| Formula | Symmetry | Case | Functional | Result |
|---|---|---|---|---|
| Pt$_{4}$Cu$_{2}$Al$_{9}$ | P3m1 | - | r2SCAN+SOC | density of electronic states g(E) within roughly 0.4 eV on either side of the Fermi level 0.185 states/eV per atom |
| Cd$_{2}$Zn$_{5}$S$_{6}$Te | R3m | neutral Cd vacancy (site 2 of 2), 42-atom cell | DFT-r2SCAN | average nearest-neighbor outward relaxation at the defect site -0.200 Å; largest host-atom relaxation distance 0.233 Å |